Simulation summary

r2SCAN on r2SCAN+rVV10 geometries run on amorphous HfO2 with 6.7 F atoms/nm², surface O atom (bonded to O and 3 Hf; 4.7 Å below the adsorbate-free surface's top heavy atom; one of 2 alike) beside reacted F2 (split into 2 × F (on Hf)), surface coverage 0.84 nm⁻² (remark: one small patch, and a learned potential made the glass; the surface is metastable, as it has a lower form; other products may be lower) finished: Bader effective charge of oxygen in the ground state = -0.68 e, initial-state ΔBE(O 1s) range across like atoms (max − min) = 0.31 eV
r2SCAN run on monoclinic ZrO2 (P21/c), Ca on Zr's site next to Ta on Zr's site, charge -1 finished: Bader charge on a single O atom at 0.7 Å from the defect centre = -1.21 e, Bader charge on a single O atom at 2.3 Å from the defect centre = -1.28 e, Bader charge on a single O atom at 2.4 Å from the defect centre = -1.27 e, Bader charge on a single O atom at 2.6 Å from the defect centre = -1.35 e, Bader charge on a single Zr atom at 2.8 Å from the defect centre = 2.65 e, average Bader charge of 2 O atoms 3.0 Å from the defect center (lower-valued of 2 types at that distance) = -1.34 e